diamond cubic silicon (space group Fd-3m), Mn in an interstitial position, charge 0, spin 3/2, about C3v symmetry, nucleus: Mn with 10 Si at 2.42 to 2.79 Å, part of the defect and with the most spin
functional: HSE06
net spin on the atom (in its Voronoi cell): 3.579 electrons
net s spin on the atom (in its PAW sphere): 0.021 electrons
net p spin on the atom (in its PAW sphere): 0.021 electrons
net d spin on the atom (in its PAW sphere): 3.477 electrons

4H-silicon carbide (space group P63mc), complex of a C monovacancy and a Si monovacancy, 4H polytype, charge -1, spin 1/2, on the quasi-cubic site of C and the quasi-cubic site of Si, about Cs symmetry, nucleus: Si with 4 C at 1.80 to 1.92 Å, 4.84 Å from the atom with the most spin, mean of 2 alike
functional: HSE06
net spin on the atom (in its Voronoi cell): 0.005 electrons
net d spin on the atom (in its PAW sphere): 0.003 electrons

monoclinic hafnium oxide, La substituting for Hf, charge +1, spin 1, about C1 symmetry, nucleus: La with 7 O at 2.31 to 2.42 Å, part of the defect, 2.34 Å from the atom with the most spin
functional: PBEsol on HSE06 geometries
remark: a lower, rearranged state exists
net spin on the atom (in its Voronoi cell): 0.046 electrons